DFT results

r²SCAN+rVV10 run on PuYI6 (C2) finished: electron mass within layers = 21 m_e, electron density of states mass = 12 m_e, effective density of conduction states at 300 K = 1e+21 per cm³, distance to the next conduction band of its spin = 0.00 eV, distance to the conduction bottom of the other spin = 1.43 eV, hole density of states mass = 20 m_e
r²SCAN+rVV10 run on USbS4 (P2/m) finished: electron mass within layers = 6.4 m_e, electron density of states mass = 11 m_e, effective density of conduction states at 300 K = 8.6e+20 per cm³, distance to the next conduction band of its spin = 0.05 eV, hole mass = 1.1 m_e, hole mass within layers = 0.82 m_e
r²SCAN+rVV10 run on IrBiCl6 (C2) finished: electron mass within layers = 2.6 m_e, electron density of states mass = 2.1 m_e, effective density of conduction states at 300 K = 7.6e+19 per cm³, distance to the next conduction band = 0.31 eV, hole mass = 3.0 m_e, hole mass within layers = 3.6 m_e
r²SCAN+rVV10 run on Ca2Cs3H7 (Cmmm) finished: electron mass within layers = 0.48 m_e, electron density of states mass = 0.71 m_e, effective density of conduction states at 300 K = 1.5e+19 per cm³, distance to the next conduction band = 0.57 eV, hole mass = 1.1 m_e, hole mass within layers = 0.92 m_e
r²SCAN+rVV10 run on CuC2NH2Br (P-1) finished: electron mass within layers = 5.0 m_e, electron density of states mass = 5.7 m_e, effective density of conduction states at 300 K = 3.4e+20 per cm³, distance to the next conduction band = 1.16 eV, hole mass = 3.6 m_e, hole mass within layers = 2.5 m_e
r²SCAN+rVV10 run on Mg2SnI6 (C2/m) finished: electron mass within layers = 0.80 m_e, electron density of states mass = 1.5 m_e, effective density of conduction states at 300 K = 4.5e+19 per cm³, distance to the next conduction band = 0.03 eV, hole mass = 1.1 m_e, hole mass within layers = 1.2 m_e
r²SCAN+rVV10 run on C6H8MnO4S2 (P21212) finished: electron mass within layers = 23 m_e, electron density of states mass = 8.9 m_e, effective density of conduction states at 300 K = 6.6e+20 per cm³, distance to the next conduction band of its spin = 0.05 eV, hole mass = 16 m_e, hole mass within layers = 17 m_e
r²SCAN+rVV10 run on NaH2Cl3 (P21/m) finished: electron mass within layers = 0.53 m_e, electron density of states mass = 0.53 m_e, effective density of conduction states at 300 K = 9.6e+18 per cm³, distance to the next conduction band = 0.51 eV, hole mass = 2.9 m_e, hole mass within layers = 2.0 m_e
r²SCAN+rVV10 run on AgSbSCl2 (Cmcm) finished: electron mass within layers = 0.25 m_e, electron density of states mass = 0.83 m_e, effective density of conduction states at 300 K = 1.9e+19 per cm³, distance to the next conduction band = 0.78 eV, hole mass = 1.2 m_e, hole mass within layers = 1.5 m_e
r²SCAN+rVV10 run on LiAgCl4 (C2/c) finished: electron mass within layers = 1.6 m_e, electron density of states mass = 1.9 m_e, effective density of conduction states at 300 K = 6.4e+19 per cm³, distance to the next conduction band = 0.32 eV, hole mass = 1.9 m_e, hole mass within layers = 1.5 m_e
r²SCAN+rVV10 run on NpSrBr6 (C2/m) finished: electron mass within layers = 6.1 m_e, electron density of states mass = 3.8 m_e, effective density of conduction states at 300 K = 1.9e+20 per cm³, distance to the next conduction band of its spin = 0.01 eV, distance to the conduction bottom of the other spin = 0.69 eV, hole mass = 7.4 m_e
r²SCAN+rVV10 run on HfSeS (C2/m) finished: electron mass within layers = 0.37 m_e, electron density of states mass = 1.1 m_e, effective density of conduction states at 300 K = 2.8e+19 per cm³, distance to the next conduction band = 0.29 eV, hole mass = 0.34 m_e, hole mass within layers = 0.23 m_e